Simulation summary

GdGe2LiPt (space group I-4m2, tetragonal); HSE06; volume: 17.9 Å^3/atom
I4MgV (space group R-3m, rhombohedral), uniaxial strain ∥ [11-20]: +3.6%; rVV10; volume: 34.1 Å^3/atom